Simulation summary

Ar at a vacancy trap on the Cu sublattice of CuAl2 (I4/mcm, tetragonal) (Ar next to 11 Al and 3 Cu, one Al atom moved from its own site to a site of Cu, including the vacancy's formation, Ar taken from Ar gas, removed Cu referred to the pure element) was studied in r²SCAN+rVV10 on rescaled r²SCAN geometries (remark: not checked against measurements), where its solution energy E_sol excluding zero-point energy equals 5.56 eV and its solution energy E_sol with r²SCAN ZPE equals 5.60 eV.

La_i in amorphous SiO2 (q = 0, average of the lowest-energy sites of the cells) was studied in r²SCAN+rVV10 on r²SCAN geometries (remark: not checked against measurements; a learned potential made the glass), where its solution energy relative to bulk La equals -0.12 eV and its solution energy relative to a free La atom equals -4.33 eV.

One Ne atom in non-crystalline HfSiO4 (most stable location in one simulation box, center-to-nearest-atom distance in undisturbed glass: 3.04 Å, shortest contact: Ne···O 3.05 Å) was studied in rev-vdW-DF2 on r²SCAN+rVV10 geometries (remark: not checked against measurements; a learned potential made the glass), where its binding energy of the dissolved species in the host (free gas as zero, negative if bound) equals -0.12 eV.

Within PBE0-D3(BJ) on r²SCAN+rVV10 geometries, one H2 molecule in amorphous hydrogenated silicon carbide (a-SiC:H) containing 42 at.% hydrogen (Si40C44H60 model) (lowest-energy site in one cell, centered 2.3 Å from the nearest atom of the pristine glass, shortest H–H contact 2.07 Å) (remark: not checked against measurements; the glass is a bond-switching model) is found to have a binding energy of the dissolved species in the host (free gas as zero, negative if bound) of -0.14 eV.

One triplet O2 molecule in non-crystalline Si4O5N2 (lowest-energy site in one cell, centered 2.97 Å from the nearest atom of the pristine glass, shortest O–O contact 2.94 Å) was studied in r²SCAN on r²SCAN+rVV10 geometries (remark: not checked against measurements; a learned potential made the glass; the search can miss sites where the gas takes an electron or reacts), where its binding energy of the dissolved species in the host (free gas as zero, negative if bound) equals -0.09 eV.

B at a vacancy trap on the Ti sublattice of TiAl (P4/mmm, tetragonal) (B neighbouring 4 Ti and 8 Al, vacancy creation included, B dissolved from rhombohedral α-B, Ti removed to its elemental phase) was studied in RPBE on rescaled r²SCAN geometries (remark: not checked against measurements; run without spin, though r2SCAN would give the crystal moments), where its solution energy E_sol excluding zero-point energy equals 1.74 eV.

F at a vacancy trap on the Al sublattice of Ni3Al (Pm-3m, cubic) (F coordinated by 1 Al and 2 Ni, one Ni displaced from its site onto the Al sublattice, vacancy formation energy included, F from HF with H2 as by-product, removed Al referenced to elemental Al) was studied in r²SCAN+rVV10 on rescaled r²SCAN geometries (remark: not checked against measurements; run without spin, though r2SCAN would give the crystal moments), where its solution energy E_sol excluding zero-point energy equals 4.99 eV and its solution energy E_sol with r²SCAN ZPE equals 4.92 eV.

an extra Al atom in amorphous Si4O5N2 (charge +2, Fermi level at mid-gap, mean over cells' lowest sites) was studied in r2SCAN (remark: not checked against measurements; a learned potential made the glass; charge or spin leaves the guest in some cells), where its solution energy relative to bulk Al equals 2.23 eV and its solution energy relative to a free Al atom equals -1.36 eV.

Within PBE0-D3(BJ) on r²SCAN+rVV10 geometries, one N2 molecule in borophosphosilicate glass with three B and two P to 14 Si (modelled as Si28B6P4O75) (at one cell's lowest site, centred 3.05 Å from the nearest atom of the undisturbed glass, closest contact N to O 2.91 Å) (remark: not checked against measurements; the glass is a bond-switching model) is found to have a binding energy of the dissolved species in the host (free gas as zero, negative if bound) of -0.21 eV.

an extra Ru atom in PSG with P:Si = 1:8 (q = +3, midgap Fermi level, mean over the most stable site in each supercell) was studied in r2SCAN (remark: not checked against measurements; the glass is a bond-switching model), where its solution energy relative to bulk Ru equals 8.83 eV and its solution energy relative to a free Ru atom equals 2.56 eV.

Within DD-PBE0 on r²SCAN geometries, Zn_i in amorphous AlN (q = 0, average of the lowest-energy sites of the cells) (remark: not checked against measurements; a learned potential made the glass) is found to have a solution energy relative to a free Zn atom of 0.28 eV.

Within PBE0-D3(BJ) on r²SCAN+rVV10 geometries, one Ar atom in phosphosilicate glass with one P to eight Si (modelled as Si32P4O74) (at one cell's lowest site, centred 3.26 Å from the nearest atom of the undisturbed glass, closest contact Ar to O 3.27 Å) (remark: not checked against measurements; the glass is a bond-switching model) is found to have a binding energy of the dissolved species in the host (free gas as zero, negative if bound) of -0.25 eV.

One Ar atom in non-crystalline Si2N2O (most stable location in one simulation box, center-to-nearest-atom distance in undisturbed glass: 2.65 Å, shortest contact: Ar···N 2.79 Å) was studied in r²SCAN on r²SCAN+rVV10 geometries (remark: not checked against measurements; a learned potential made the glass; bonds of the glass change; counted from a lower form of the glass), where its binding energy of the dissolved species in the host (free gas as zero, negative if bound) equals 0.57 eV.

Within RPBE on r²SCAN geometries, a molybdenum substitutional on aluminum in TiAl3 (I4/mmm, tetragonal) (most stable of the symmetry-inequivalent sites) (remark: not checked against measurements) is found to have a Mo impurity formation energy, referenced to bulk Mo and bulk Al of 0.91 eV.

An interstitial sulfur atom in CoAl (Pm-3m, cubic) (most stable position, S coordination: 4 Co + 2 Al, S precursor: H2S, by-product: H2) was studied in r2SCAN (remark: not checked against measurements; run without spin, though r2SCAN would give the crystal moments; the small cell strains the interstitial, raising its energy), where its solution energy E_sol excluding zero-point energy equals 6.23 eV and its E_sol (with ZPE) equals 6.17 eV.

W on Ta's site in Ta4N3 (I4/mmm) (an ordered alloy, the lowest of the inequivalent sites, rich limits set by the pure elements or spontaneous vacancies, ignoring other compounds) was studied in r2SCAN (remark: not checked against measurements), where its heat of solution of bulk tungsten at the Ta-rich limit equals 1.13 eV and its heat of solution of bulk tungsten at the N-rich limit equals 0.85 eV.

Co on Ta's site in TaN (P-6m2) was studied in RPBE on r²SCAN geometries (remark: not checked against measurements), where its Co impurity formation energy, referenced to bulk Co and bulk Ta equals 3.16 eV.

One H2O molecule in non-crystalline Sc2O3 (most stable location in one simulation box, center-to-nearest-atom distance in undisturbed glass: 2.3 Å, shortest contact: H···O 1.46 Å) was studied in rev-vdW-DF2 on r²SCAN+rVV10 geometries (remark: not checked against measurements; a learned potential made the glass; for the intact gas, which may also react with the glass), where its binding energy of the dissolved species in the host (free gas as zero, negative if bound) equals -0.54 eV.

Within r²SCAN+rVV10, one Ne atom in organosilicate glass (SiCOH) with CH3/Si = 1/3 (Si30C10O55H30 model) (most stable location in one simulation box, center-to-nearest-atom distance in undisturbed glass: 2.41 Å, shortest contact: Ne···H 2.53 Å) (remark: not checked against measurements; the glass is a bond-switching model) is found to have a binding energy of the dissolved species in the host (free gas as zero, negative if bound) of -0.15 eV and an E_sol(with ZPE) − E_sol(without ZPE) of 0.01 eV.

Within HSE06 on r²SCAN geometries, interstitial Bi in organosilicate glass (SiCOH) with a CH3/Si ratio of 2/3 (q = 0, average of the lowest-energy sites of the cells) (remark: not checked against measurements; the glass is a bond-switching model) is found to have a solution energy relative to a free Bi atom of 0.20 eV.

Within PBEsol on rescaled r²SCAN geometries, the O–vacancy complex in Cu (Fm-3m, cubic) (vacancy creation plus O insertion beside 4 Cu, H2O dissociating to supply O and give off H2) (remark: not checked against measurements) is found to have a solution energy E_sol excluding zero-point energy of 3.13 eV and a solution energy E_sol with r²SCAN ZPE of 2.89 eV.

Within DD-PBE0 on r²SCAN geometries, Co interstitial in a-SiOCN with 11% H (q = +2, midgap Fermi level, mean over the most stable site in each supercell) (remark: not checked against measurements; the glass is a bond-switching model) is found to have a solution energy relative to a free Co atom of -0.59 eV.

Within DD-PBE0 on r²SCAN geometries, a-SiO2 with one OH per six Si and one extra In atom (q = +2, midgap Fermi level, mean over the most stable site in each supercell) (remark: not checked against measurements; the glass is a bond-switching model) is found to have a solution energy relative to a free In atom of -0.47 eV.

Ta_i in amorphous Ta4N5 (relaxed from the largest voids, site-averaged) was studied in r2SCAN (remark: not checked against measurements; a learned potential made the glass; the glass settled further at some sites), where its solution energy relative to bulk Ta equals 0.16 eV.

Within r²SCAN+rVV10 on rescaled r²SCAN geometries, H at a vacancy trap on the V sublattice of VSi2 (P6_222, hexagonal) (H coordination: 1 V + 2 Si, incl. E_f of the V vacancy, μ_H from H2(g), μ_V from elemental V) (remark: not checked against measurements) is found to have a solution energy E_sol excluding zero-point energy of 3.80 eV and a solution energy E_sol with r²SCAN ZPE of 3.85 eV.

A nickel substitutional on nitrogen in WN (Pm-3m, cubic) (rich limits from the elemental reference phases or the onset of spontaneous vacancy formation, neglecting secondary compound phases) was studied in RPBE on r²SCAN geometries (remark: not checked against measurements), where its heat of solution of bulk nickel at the W-rich limit equals 1.95 eV and its heat of solution of bulk nickel at the N-rich limit equals 2.43 eV.

Within HSE06 on r²SCAN geometries, Sr interstitial in hydrogenated amorphous silicon carbonitride (a-SiCN:H, 39 at.% H) (q = 0, average of the lowest-energy sites of the cells) (remark: not checked against measurements; the glass is a bond-switching model) is found to have a solution energy relative to a free Sr atom of -2.25 eV.

An aluminum substitutional on iridium in IrO2 (P4_2/mnm, tetragonal) (rich limits from the elemental reference phases or the onset of spontaneous vacancy formation, neglecting secondary compound phases) was studied in PBEsol on r²SCAN geometries (remark: not checked against measurements), where its heat of solution of bulk aluminum at the Ir-rich limit equals -5.49 eV and its heat of solution of bulk aluminum at the O-rich limit equals -8.14 eV.

An interstitial fluorine atom in TaSi2 (P6_222, hexagonal) (ground-state site, F source: HF, by-product: H2) was studied in r²SCAN+rVV10 on rescaled r²SCAN geometries (remark: not checked against measurements), where its solution energy E_sol excluding zero-point energy equals 3.67 eV and its solution energy E_sol with r²SCAN ZPE equals 3.63 eV.

A cobalt substitutional on nitrogen in Nb4N3 (I4/mmm, tetragonal) (most stable of the symmetry-inequivalent sites) was studied in RPBE on r²SCAN geometries (remark: not checked against measurements), where its solution energy of Co relative to bulk Co and N2 equals 4.42 eV.

One H2 molecule in non-crystalline Si3N4 (most stable location in one simulation box, center-to-nearest-atom distance in undisturbed glass: 2.68 Å, shortest contact: H···N 2.50 Å) was studied in rev-vdW-DF2 on r²SCAN+rVV10 geometries (remark: not checked against measurements; a learned potential made the glass; for the intact gas, which may also react with the glass), where its binding energy of the dissolved species in the host (free gas as zero, negative if bound) equals 0.04 eV.

an extra Cu atom in amorphous Ge2As3Se5 (charge -1, Fermi level at mid-gap, mean over cells' lowest sites) was studied in HSE06 on r²SCAN geometries (remark: not checked against measurements; a learned potential made the glass; the guest binds to a flaw of the glass in some cells; the glass settled further in some cells), where its solution energy relative to a free Cu atom equals -2.63 eV.